compound & system & functional & remark & result \\
\hline
bare (100) face of TiN & surface Ti atom (bonded to 5 N, and to O of the adsorbate; 0.1 Å above the adsorbate-free surface's top heavy atom) beside intact adsorbed benzaldehyde, adsorption density 0.86 nm⁻² & RPBE ΔSCF on r2SCAN+rVV10 geometries & its lab check passed, but had no case like this; its calibration, in a metal, may not carry over & core-level Ti 2p3/2 binding energy (from the Fermi level, calibrated to one measured line) 455.38 eV \\
bare C54-TiSi2(001) & surface Ti atom (bonded to 8 Si, and to Cl and Mo of the adsorbate; level with the adsorbate-free surface's top heavy atom) beside intact adsorbed MoO2Cl2, coverage 0.64 per nm² & r2SCAN ΔSCF on r2SCAN+rVV10 geometries & its lab check passed, but had no case like this; the thin slab distorts; the surface is metastable, as it has a lower form; partly dissociated, with a bond stretched by over 18%; its calibration, in a metal, may not carry over; at best metastable, as a reacted form is lower & core-level Ti 2p3/2 binding energy (from the Fermi level, calibrated to one measured line) 453.99 eV \\
TiN(111)–orthorhombic Hf0.5Zr0.5O2–TiN(111) sandwich structure with its oxygen content raised by 5.6 atoms/nm² & Ti atom (bonded to 3 N at 2.08 to 2.09 Å and 2 O at 2.17 to 2.29 Å; 3.5 Å from the defect's centre; in the electrode's outer plane that the polarization points towards) at F on O's site (2.0 Å into the orthorhombic Hf0.5Zr0.5O2 from the electrode's outer plane that the polarization points towards) in a stack & r2SCAN ΔSCF & atoms' shifts narrowly missed their lab check; one small model of the interface; the oxide has a head-to-head domain wall & core-level Ti 2p3/2 binding energy (from the Fermi level, calibrated to one measured line) 454.67 eV; core-level Ti 2p binding-energy shift (relative to the mean line inside the electrode without the defect) -0.48 eV \\
clean anatase TiO2(101) surface & surface Ti atom (bonded to 5 O, and to F of the adsorbate; 0.7 Å below the adsorbate-free surface's top heavy atom; one of 2 alike) beside reacted MoF6 (split into F5Mo (on O and Ti) and F (on Ti)), adsorption density 0.86 nm⁻² & r2SCAN ΔSCF on r2SCAN+rVV10 geometries & its lab check passed, but had no case like this; its calibration, in a metal, may not carry over; other products may be lower; less sure for a transition metal in a compound & core-level Ti 2p3/2 binding energy (from the vacuum level of the adsorbate-free surface, calibrated to one measured line) 463.37 eV \\
(0001) surface of β-Si3N4 with NH2 and NH coverages of 6.0 and 6.0 nm⁻² & Ti atom (in C4H14N3Ti; bonded to 3 N, and to N of the surface) of the adsorbed product of the step N-Ti(NMe2)3* + NH3 → N-Ti(NH2)(NMe2)2* + HNMe2 (earlier: Ti(NMe2)4 binds at N-H and loses NMe2 as HNMe2), adsorption density 0.67 nm⁻² & PBEsol ΔSCF on r2SCAN+rVV10 geometries & its lab check passed, but had no case like this; its calibration, in a metal, may not carry over; the product may have lower forms; less sure, as electrons probably drifted into a level that the hole pulls down; less sure for a transition metal in a compound & core-level Ti 2p3/2 binding energy (from the vacuum level of the adsorbate-free surface, calibrated to one measured line) 459.72 eV \\
Ru(0001), with a quarter layer of O in hcp hollows (2×2) & Ti atom (in Cl3Ti; bonded to 3 Cl, and to 2 O and Ru of the surface) of the adsorbed product of the step TiCl4 → TiCl3* + Cl*, coverage 0.99 per nm² & PBEsol ΔSCF on r2SCAN+rVV10 geometries & its lab check passed, but had no case like this; its calibration, in a metal, may not carry over; the product may have lower forms; less sure for a transition metal in a compound & core-level Ti 2p3/2 binding energy (from the Fermi level, calibrated to one measured line) 455.38 eV \\
monoclinic HfO2(010) between TiN(001) electrodes & Ti atom (bonded to 5 N at 2.02 to 2.20 Å and 1 F at 2.17 Å; bonded to the added F; in the electrode's outer plane) at F on O's site (2.1 Å into the monoclinic HfO2(010) from the electrode's outer plane) in a stack & LAK ΔSCF on r2SCAN geometries & atoms' shifts narrowly missed their lab check; one small model of the interface; the stack has a lower, rebuilt form; includes a wider rearrangement of the stack; atoms move off their sites & core-level Ti 2p3/2 binding energy (from the Fermi level, calibrated to one measured line) 454.95 eV; core-level Ti 2p binding-energy shift (relative to the mean line inside the electrode without the defect) -0.02 eV \\
TiN(001)/m-ZrO2(010)/TiN(001) (+5.5 O/nm²) & Ti atom (bonded to 2 O at 1.95 to 2.23 Å and 4 N at 1.97 to 2.19 Å; 3.1 Å from the defect's centre; in the electrode's outer plane) at Al on N's site (2.0 Å into the monoclinic ZrO2(010) from the electrode's outer plane) in a stack & LAK ΔSCF on r2SCAN geometries & atoms' shifts narrowly missed their lab check; one small model of the interface; includes a wider rearrangement of the stack; atoms move off their sites & core-level Ti 2p3/2 binding energy (from the Fermi level, calibrated to one measured line) 455.34 eV; core-level Ti 2p binding-energy shift (relative to the mean line inside the electrode without the defect) 0.43 eV \\
Ti3AlC(001)/a-HfO2/Ti3AlC(001) stack & Ti atom (bonded to 1 C at 2.06 Å, 1 O at 2.42 Å, 2 Al at 2.65 to 2.85 Å and 1 Hf at 2.84 Å; in the electrode's outer plane) in a stack & r2SCAN ΔSCF & atoms' shifts narrowly missed their lab check; one small model of the interface; the stack's own moments are left out & core-level Ti 2p3/2 binding energy (from the Fermi level, calibrated to one measured line) 453.99 eV; core-level Ti 2p binding-energy shift (relative to the mean line inside the electrode) -0.24 eV \\
Mo(110)-(2×1) with 0.5 ML of O in threefold hollow sites & Ti atom (bonded to 4 Cl, and to 2 O of the surface) of intact adsorbed TiCl4, adsorption density 0.89 nm⁻² & RPBE ΔSCF on r2SCAN+rVV10 geometries & its lab check passed, but had no case like this; partly dissociated, with a bond stretched by over 18%; its calibration, in a metal, may not carry over; at best metastable, as a reacted form is lower; less sure for a transition metal in a compound & core-level Ti 2p3/2 binding energy (from the Fermi level, calibrated to one measured line) 455.68 eV \\
TiN(001)/a-Al2O3/TiN(001) MIM structure with 5.2 added oxygen atoms per nm² & Ti atom (bonded to 5 N at 1.93 to 2.15 Å; 2.2 Å from the defect's centre; 0.3 Å into the electrode from the electrode's outer plane) at an O vacancy (1.9 Å into the amorphous Al2O3 from the electrode's outer plane) in a stack & PBEsol ΔSCF on r2SCAN geometries & atoms' shifts narrowly missed their lab check; one small model of the interface; the stack has a lower, rebuilt form & core-level Ti 2p3/2 binding energy (from the Fermi level, calibrated to one measured line) 455.70 eV; core-level Ti 2p binding-energy shift (relative to the mean line inside the electrode without the defect) 0.22 eV; initial-state part of the Ti 2p shift (relative to the mean line inside the electrode without the defect) 0.19 eV; final-state (screening) part of the Ti 2p shift (relative to the mean line inside the electrode without the defect) 0.03 eV \\